DFT results

Q: What does PBEsol on r2SCAN+rVV10 geometries give for an unsupported (001) nanosheet comprising 2 cationic layers of t-HfO2 (P42/nmc) (Miller indices referred to a 3.6 × 3.6 × 5.2 Å cell, 2 H2O adsorbed per 25 Å² surface cell on each side) (remark: the same calculation in r2SCAN+rVV10 missed its lab check; it may have no barrier to the lower form; the bare film was held to its symmetry; only metastable)?
A: The ΔE_ads per H2O vs. the bare slab (exothermic if negative) is -1.138 eV.

Task: estimate the r2SCAN+rVV10 result for a freestanding (011)-oriented Hf0.5Zr0.5O2 thin film 4 cation layers thick, cut from the ferroelectric orthorhombic Pca2_1 phase (polarization along the c axis, alternating Hf/Zr layers, OH⁻ added to the positive side and H⁺ to the negative side, 1 of each per 37 Å² surface cell) (remark: not checked against measurements; the bare film is only metastable).
Answer: ΔE per surface charge pair added by H2O uptake, vs. the bare slab (negative if favorable) -3.421 eV